First-principles data

| Compound | Space group | Case | Functional | Remark | Electron affinity (EA) [eV] | experiment |
|---|---|---|---|---|---|---|
| ordered Sn0.5Ge0.25Si0.25(110) surface | I-42d | hydrogen-terminated film, 8.6 Å thick | DFT (PBEsol) | - | 3.61 | - |
| ordered Hg0.5Zn0.5S(010) surface | Pmn21 | slab thickness = 8.0 Å | HSE06 hybrid DFT | - | 4.00 | - |
| ordered In0.4Al0.6N(100) surface | C2 | slab thickness = 7.3 Å | r²SCAN+D3(BJ) | - | 3.46 | - |
| ordered Ga0.8Al0.2P0.2Sb0.8(11-20) surface | R3m | slab thickness = 4.2 Å | DFT (PBEsol) | - | 3.83 | - |
| ordered Hf0.5Ti0.5SSe | C2/m | nanosheet, thickness of 2 layers | HSE06+D3 | - | 5.27 | - |
| Zn4O3S | I-42m | (100) surface, 7.2 Å film | HSE12s | - | 3.97 | - |
| InSe2 | C2/m | nanosheet, 1 monolayer | DFT-LDA | - | 4.99 | - |
| LaBiO4 | - | (001) thin film, about 10 Å thick, orientation given in the ordered crystal's axes, with sulfur in place of the outermost oxygen | HLE16 | - | 6.97 | - |
| Ba3CrN3 | P63/m | (0001) surface, 10.8 Å film | HSE06 hybrid DFT | doubtful: this k-mesh is coarse for a metal | 1.75 | - |
| Sr2LuBiO6 | P21/c | (010) surface, 5.9 Å film | HSE06 hybrid DFT | - | 3.17 | - |
| PbZnTe2 | P3m1 | nanosheet, 1 monolayer | rVV10 | doubtful | 4.51 | - |
| BaAl2S4 (barium thioaluminate) | I422 | (100) face, slab thickness = 7.7 Å | DFT-LDA | - | 3.24 | - |
| HgPH3 | P21/m | sheet, 2 layers | r2SCAN meta-GGA | - | 2.77 | - |
| In5N4P | R3m | (11-20) surface, 7.2 Å film | r2SCAN meta-GGA | - | 4.60 | - |
| A-type yttrium oxide(10-11) surface | - | slab thickness = 22.1 Å | DFT (PBEsol) | - | 1.29 | Y2O3 (Ia-3): electron affinity 1.84 eV |
| Ba2SeH2(10-11) surface | P-3m1 | slab thickness = 10.4 Å | SCAN+rVV10 | - | 0.61 | - |